Q: What does DFT (PBEsol) give for orthorhombic TlHgCl3 in Pnma?
A: The volume is 27.2 Å³ per atom.